DFT results

At the optB88-vdW level, the Hf-Nb-Mo compound HfNb2Mo in P4/mmm (+3% shear strain between [001] and [100]) shows an electronic density of states near the Fermi level (within about 0.2 eV) of 1.219 states/eV per atom, an average Fermi velocity of 4.251 10⁵ m/s, an E_strain of 2.175 meV atom⁻¹ and a stress in shear of 1.185 GPa. At the LDA level, the Hf-Ni compound Hf2Ni in I4/mcm shows an electronic density of states near the Fermi level (within about 0.2 eV) of 0.959 states/eV per atom. According to GGA-PBEsol, the W-Mo-Ta compound WMo2Ta in P4/mmm has an electronic density of states near the Fermi level (within about 0.2 eV) of 0.453 states/eV per atom, an average Fermi velocity of 7.367 10⁵ m/s, a G_Hill of 124.4 GPa, an aggregate Young's modulus Y (VRH) of 324.3 GPa, an elastic stiffness constant C11 of 482.0 GPa and an elastic stiffness constant C12 of 173.5 GPa. According to vdW-DF2, Li5Se in P-62m (on the lattice of Ag5Se) has an electronic density of states near the Fermi level (within about 0.2 eV) of 0.392 states/eV per atom. According to MGGAC, Cu2PS4 in I-42m (+2.4% biaxial strain in the (001) plane, other dimensions held) has an electronic density of states near the Fermi level (within about 0.2 eV) of 0.944 states/eV per atom. At the vdW-DF3-opt2 level, Al3SeS in P2/m shows an electronic density of states near the Fermi level (within about 0.2 eV) of 0.186 states/eV per atom. At the r2SCAN-L level, the Ir-Au compound IrAu3 in Pm-3m (on the lattice of IrPd3) (remark: doubtful) shows an electronic density of states near the Fermi level (within about 0.2 eV) of 0.738 states/eV per atom. At the HISS level, the Ag-Al compound AgAl3 in C2/c shows an electronic density of states near the Fermi level (within about 0.2 eV) of 0.272 states/eV per atom.